Computed values

| compound | space group | system | functional | remark | Y 3d BE shift referenced to the yttrium-on-aluminum defect with charge 0 [eV] | Y 3d initial-state CLS vs. Y_Al (q = 0) [eV] | core-hole screening contribution to the Y 3d binding-energy shift with respect to substitutional Y_Al with charge 0 [eV] |
|---|---|---|---|---|---|---|---|
| alpha-aluminum(III) oxide | R-3c | vacancy-yttrium pair (V_Al–Y_Al), charge -3, atom: Y with 7 O at 1.98 to 2.84 Å, part of the defect | r2SCAN ΔSCF | such values missed their lab check, which had only other elements | -1.25 | -1.30 | 0.05 |